DFT results

Crystal & Theory & Remark & Result \\
\hline
tetragonal Nb₄N₅(100)/monoclinic zinc pyrovanadate (111) junction & r2SCAN+rVV10 & this method failed a lab check: work of separation & ideal work of separation (W_sep) 2.11 J m⁻² \\
tin(100) on strontium orthotitanate (001) & r2SCAN+rVV10 & this method failed a lab check: a work of adhesion's change between two substrates & separation work 0.75 J m⁻²; work of adhesion (capped at twice the metal surface energy) 0.75 J m⁻²; contact angle 75 ° \\
tin(100) on tetragonal zirconia-type zirconia(101) & r2SCAN+rVV10 with HSE06 band edges & - & n-type Schottky barrier 1.41 eV \\
Ge₀.₂₁₈₇₅Si₀.₇₈₁₂₅/Sn₀.₁₂₅Si₀.₈₇₅ interface, strained to Si₀.₇₅Ge₀.₂₅ (001) & HSE06 + spin-orbit coupling & - & CBO (second layer relative to the first layer) -0.057 eV; VBO (first layer relative to the second layer) -0.245 eV; theoretical band gap of the first layer 1.023 eV; theoretical band gap of the second layer 0.721 eV \\
NiAl(110) on Si3N4(10−10) (α-silicon nitride structure) & r2SCAN+rVV10 & - & interfacial separation 1.94 Å \\
CuPd(110) on diamond-type carbon(111) & r2SCAN+rVV10 with HSE06 band edges & - & n-type Schottky barrier 3.63 eV \\
Fm-3m Ar(111) on P21/m V2O5(001) & r2SCAN+rVV10 & - & ideal work of separation (W_sep) 0.12 J m⁻²; shortest film–substrate distance 3.47 Å; interfacial dipole energy -0.06 eV \\
cubic iridium(111)/orthorhombic Li₂PdO₂(001) junction & r2SCAN+rVV10 & - & shortest film–substrate distance 2.41 Å; interfacial dipole energy 2.13 eV \\